Simulation summary

melt-quenched amorphous InGaZnO₄ (quench rate 270 K/ps), O atom (bonded to 3 In; 3.22 Å from the defect) at an O vacancy holding one H (charge +1; as H on metal; the missing O was bonded to 1 In and 3 Zn; nearest metals Zn at 1.9 Å, Zn at 2.3 Å, In at 2.6 Å, Zn at 2.9 Å and Ga at 3.2 Å) by DFT (r2SCAN) (remark: such values missed their lab check; a learned potential made the glass; includes a lasting rearrangement of the glass) → C_Q(¹⁷O) 5.50 MHz, EFG tensor asymmetry 0.56